DFT results

gaseous ZrCp(OH)3, name: (cyclopentadienyl)trihydroxozirconium / B2GP-PLYP-D3(BJ)//ωB97X-D3(BJ) (remark: not checked against measurements) / vertical ionization energy: 9.09 eV / adiabatic ionization energy: 8.25 eV
gaseous BiOF, name: fluorooxobismuth / PBE0-D3(BJ)//ωB97X-D3(BJ) (remark: not checked against measurements) / vertical ionization energy: 10.22 eV / adiabatic ionization energy: 9.79 eV / vertical electron affinity: 1.63 eV / adiabatic electron affinity: 1.84 eV / anion vertical detachment energy: 1.94 eV
gaseous GaBr3(NCMe), name: (acetonitrile)tribromogallium / r2SCAN-D4//ωB97X-D3(BJ) (remark: not checked against measurements) / vertical ionization energy: 9.10 eV / adiabatic ionization energy: 8.95 eV / adiabatic electron affinity (the anion is in loosely held pieces): 1.76 eV / anion vertical detachment energy (the anion is in loosely held pieces): 3.69 eV
gaseous Mo(NtBu)H, name: (tert-butylimido)hydridomolybdenum / B2GP-PLYP-D3(BJ)//ωB97X-D3(BJ) (remark: not checked against measurements; spin-contaminated) / vertical ionization energy: 7.56 eV / adiabatic ionization energy: 6.44 eV / vertical electron affinity: 0.70 eV